Crystal, Symmetry, System, Theory, Strain energy E_s [meV/atom], σ_uniaxial (tensile > 0) [GPa]
Tl₂RhF₆, Fm3̄m, -3% uniaxial strain along [110], PET-OMat-S (machine-learned potential), 0.605, -0.356